At the WC level, a Zn atom occupying an Ag lattice site (site 2 of 3) in Ag3 Sb1 (#25) (16.7% Zn-doped, under -0.5% (001) epitaxial strain) shows a density of states within about 0.4 eV of the Fermi level of 0.283 states/eV per atom.

At the PET-OMat-S (machine-learned potential) level, the (0001) surface of β-Si3N4 (P63/m) (5.9 Å film) shows a surface energy of 2.61 J/m². Measurements on Si3N4 (phase not stated) find a mean surface energy of 1.8 J/m² (powder, clean, not oxidised).

At the HSE06@PBE level, a nanosheet of Sb1 Se3 Sr1 (#148) (1L) shows a theoretical smallest direct gap of 2.362 eV.

At the LDA level, the (0001) face of t-tellurium (t_film = 11.9 Å) shows an ionization energy of 5.36 eV. In experiments on Te (P3121), the ionisation energy is 4.9 eV (photoemission threshold).